Computed values

orthorhombic GdVO₃ | r2SCAN | degree of cancellation of the positive thermal expansivity contribution by negative-γ phonon modes at T = 300 K (r2SCAN meta-GGA): 2 % | r2SCAN full-QHA average linear CTE at 300 K: 4.3 10⁻⁶/K | thermal pressure slope ΔPth/ΔT from 300 to 1000 K (r2SCAN): 2.40 MPa/K
ZB gallium arsenide | r2SCAN | degree of cancellation of the positive thermal expansivity contribution by negative-γ phonon modes at T = 300 K (r2SCAN meta-GGA): 8 % | r2SCAN full-QHA average linear CTE at 300 K: 6.6 10⁻⁶/K [observed: linear thermal expansion coefficient 5.8 10⁻⁶/K (300 K)]
Y₂ZrN₃ [I4/mmm] | r2SCAN | degree of cancellation of the positive thermal expansivity contribution by negative-γ phonon modes at T = 300 K (r2SCAN meta-GGA): 0.00 % | r2SCAN full-QHA average linear CTE at 300 K: 8.4 10⁻⁶/K | thermal pressure slope ΔPth/ΔT from 300 to 1000 K (r2SCAN): 5.14 MPa/K
Sr₄Os₆O₁₉ [I23] | r2SCAN | degree of cancellation of the positive thermal expansivity contribution by negative-γ phonon modes at T = 300 K (r2SCAN meta-GGA): 0.00 % | r2SCAN full-QHA average linear CTE at 300 K: 5.2 10⁻⁶/K
Ni2GaO4 [Fd-3m] | r2SCAN | degree of cancellation of the positive thermal expansivity contribution by negative-γ phonon modes at T = 300 K (r2SCAN meta-GGA): 0.00 % | r2SCAN full-QHA average linear CTE at 300 K: 5.6 10⁻⁶/K | mean linear CTE mismatch with 11 × 10⁻⁶/K (300–1000 K, r2SCAN): 4.22 10⁻⁶/K
G-phase Zr₆Co₁₆Ge₇ | r2SCAN | degree of cancellation of the positive thermal expansivity contribution by negative-γ phonon modes at T = 300 K (r2SCAN meta-GGA): 0.00 % | r2SCAN full-QHA average linear CTE at 300 K: 10.8 10⁻⁶/K
Ba₂Hf₇O₁₆ [R3̄] | r2SCAN | degree of cancellation of the positive thermal expansivity contribution by negative-γ phonon modes at T = 300 K (r2SCAN meta-GGA): 0.00 % | r2SCAN full-QHA average linear CTE at 300 K: 7.5 10⁻⁶/K | maximum coefficient of linear thermal expansion in any direction at 300 K (r2SCAN): 7.7 10⁻⁶/K | minimum principal CTE α_min at 300 K (r2SCAN): 6.4 10⁻⁶/K | r2SCAN linear CTE along the least expanding axis at 300 K: 6.4 10⁻⁶/K
AgCu₂PSe₄ [I4̄2m] | r2SCAN | degree of cancellation of the positive thermal expansivity contribution by negative-γ phonon modes at T = 300 K (r2SCAN meta-GGA): 18 % | r2SCAN full-QHA average linear CTE at 300 K: 10.9 10⁻⁶/K | maximum coefficient of linear thermal expansion in any direction at 300 K (r2SCAN): 16.9 10⁻⁶/K | minimum principal CTE α_min at 300 K (r2SCAN): -3.4 10⁻⁶/K | r2SCAN linear CTE along the least expanding axis at 300 K: -3.4 10⁻⁶/K
A15 Mo₃Os [Pm3̄n] | r2SCAN | degree of cancellation of the positive thermal expansivity contribution by negative-γ phonon modes at T = 300 K (r2SCAN meta-GGA): 0.00 % | r2SCAN full-QHA average linear CTE at 300 K: 6.8 10⁻⁶/K | thermal pressure coefficient αK_T in the Dulong–Petit limit from r2SCAN: 6.03 MPa/K
spinel Cu₂GeO₄ [I4₁/amd] | r2SCAN | degree of cancellation of the positive thermal expansivity contribution by negative-γ phonon modes at T = 300 K (r2SCAN meta-GGA): 1 % | r2SCAN full-QHA average linear CTE at 300 K: 9.8 10⁻⁶/K | mean linear CTE mismatch with 11 × 10⁻⁶/K (300–1000 K, r2SCAN): 1.59 10⁻⁶/K
Pm₃Er [P6₃/mmc] | r2SCAN | degree of cancellation of the positive thermal expansivity contribution by negative-γ phonon modes at T = 300 K (r2SCAN meta-GGA): 26 % | r2SCAN full-QHA average linear CTE at 300 K: 4.0 10⁻⁶/K | Eα² at 300 K (Young's modulus E, mean linear CTE α from r2SCAN): 0.82 J/(m³ K²)
Cs₄V₂O₇ [C2/m] | r²SCAN+rVV10 | degree of cancellation of the positive thermal expansivity contribution by negative-γ phonon modes at T = 300 K (r2SCAN meta-GGA): 0.00 %